Calculated properties

compound & symmetry & system & method & remark & γ$_{surf}$ [J/m²] \\
\hline
CuFe$_{4}$Rh$_{5}$(1 0 1) surface & P4/mmm & t$_{film}$ = 5.8 Å & hybrid DFT (HSE06) & doubtful: it includes the strain energy of another functional's geometry & 2.39 \\